{"compound": "gaseous CoCp(thf)", "system": "name: (cyclopentadienyl)(tetrahydrofuran)cobalt", "method": "PBE0-D3(BJ)//ωB97X-D3(BJ)", "remark": "not checked against measurements; the ion is at best metastable", "anion VDE (anion is a weakly bound complex of fragments) [eV]": 1.24}
{"compound": "gaseous NbCl5(NMe3)", "system": "name: pentachloro(trimethylamine)niobium", "method": "ωB97M-V//ωB97X-D3(BJ)", "remark": "not checked against measurements; far from the other functionals", "vertical detachment energy of the anion [eV]": 3.37}